a free-standing (011) film of 8 cation layers cut from polar orthorhombic (Pca21) Hf0.5Zr0.5O2, polar axis c, Hf and Zr in alternate planes, bare / r2SCAN+rVV10 (remark: not checked against measurements; it may have no barrier to the lower form; only metastable) / cation-plane spacing d(1–2), numbered inwards from the face at the positive end of the polarisation 1.336 Å / cation-plane spacing d(2–3), numbered inwards from the face at the positive end of the polarisation 2.050 Å / cation-plane spacing d(3–4), numbered inwards from the face at the positive end of the polarisation 1.688 Å / cation-plane spacing d(4–5), numbered inwards from the face at the positive end of the polarisation 2.061 Å / cation-plane spacing d(5–6), numbered inwards from the face at the positive end of the polarisation 1.480 Å / cation-plane spacing d(6–7), numbered inwards from the face at the positive end of the polarisation 2.073 Å